Simulation summary

We ran optB88-vdW on VPt [P4/mmm] (+1% uniaxial strain along [001]) and found that its D(E) averaged from about 0.2 eV below to about 0.2 eV above EF is 0.738 states/eV per atom, its Fermi-surface average of vF is 4.465 10⁵ m/s, its energy relative to the unstrained structure is 1.456 meV per atom and its uniaxial stress σ (positive in tension) is 3.304 GPa.